Formula	Symmetry	Case	Theory	Remark	Result
SbBTe	R-3m	-	r²SCAN	-	density of electronic states g(E) within roughly 0.2 eV on either side of the Fermi level 0.389 states/eV per atom
V₂MoO₈	Cmm2	-0.75% uniaxial strain along [100]	GLLB-SC	-	calculated energy band gap 2.3 eV
AgZnGaS₃	Cm	-	PBEsol	-	calculated energy band gap 0.7 eV
Na5NpO6	C2/m	+0.75% biaxial strain in the (100) plane	PBEsol	without LO-TO splitting	highest-frequency Γ mode without LO–TO splitting 673 cm-1
Hg₂Zn₃S₄Te	R3m	-	LDA	-	E_form -0.6 eV per atom
Pt₂Ni₃B₂	C2/m	at 4.5 GPa	LDA	-	density of electronic states g(E) within roughly 0.2 eV on either side of the Fermi level 0.476 states/eV per atom
BaSrNb4O12	P2/m	-2.4% biaxial strain in the (100) plane	PET-OMat-S (machine-learned potential)	-	cell volume per atom 14 A^3/atom
sulphur trioxide (SO₃)	P-42₁c	at 4 GPa	LC-ωPBE	-	calculated energy band gap 13.6 eV
TaVPt₄Ni₂	C222	-	r²SCAN	-	E_form -0.5 eV per atom
B₅PAs₃Sb	R3m	+1% biaxial strain in the (0001) plane	GFN1-xTB (tight binding)	-	me* 0.39 mₑ
La₅Se₄S	I4/mmm	-	PET-OMAD-S (machine-learned potential)	-	elastic constant C44 3.75 GPa; Poisson's ratio νH in the Hill approximation 0.392
CsCl-type cobalt monosilicide	-	-4.5% biaxial strain in the (001) plane	GW (G₀W₀@PBEsol)	-	calculated energy band gap 0.0 eV